First-principles data

PBE0-D3(BJ)//ωB97X-D3(BJ) predicts that the gas-phase dissociative ionization e⁻ + SbCl3(SMe2) → SbCl3 + Me2S⁺ + 2 e⁻ (remark: not checked against measurements) has a thermodynamic threshold (T = 0 K) of 8.92 eV. CCSD(T)//ωB97X-D3(BJ) gives the gas-phase dissociative electron attachment e⁻ + ZrCl4(NCMe) → ZrCl4⁻ + MeCN (NCMe: acetonitrile) (remark: not checked against measurements) a thermodynamic threshold (T = 0 K) of -0.85 eV. B2GP-PLYP-D3(BJ)//ωB97X-D3(BJ) gives the gas-phase dissociative electron attachment e⁻ + Cr(C2H4)(CO)4 → Cr(CO)4⁻ + C2H4 (remark: not checked against measurements; spin-contaminated) a thermodynamic threshold (T = 0 K) of -0.15 eV. ωB97M-V//ωB97X-D3(BJ) predicts that the gas-phase dissociative ionization e⁻ + IrCp(vtms) → IrCp⁺ + SiMe3(vinyl) + 2 e⁻ (vtms: vinyltrimethylsilane) (remark: not checked against measurements) has a thermodynamic threshold (T = 0 K) of 9.78 eV.